First-principles data

Within r2SCAN+rVV10, a (10-10)-oriented surface of Y2ReAl3 in P6_3/mmc is found to have a γ_surf of 1.55 J/m2.
NaGeTaO5 in C2/c was studied in DFT (r2SCAN), where its E_ST(h⁺) equals 1.188 eV and its hole polaron level above the VBM equals 2.86 eV.
Within DFT (r2SCAN), W3MnB4 in Pmm2 is found to have an elongation of the Wulff shape of 1.03, a degree of flatness of the equilibrium particle shape of 1.01, a Wulff-shape surface energy Σγ_hkl A_hkl/ΣA_hkl of 2.639 J/m2, a formation energy E_f of 5 nm NPs of -0.187 eV atom⁻¹ and a sphericity of the equilibrium crystal shape of 0.91.
A (001)-oriented surface of Mg3Al14O24 in Cm was studied in band alignment in G0W0 (on r2SCAN's bands), where its E_vac − E_VBM (G0W0, lowest-energy surface) equals 8.90 eV and its electron affinity χ of the lowest-energy surface from G_0W_0 equals 0.86 eV.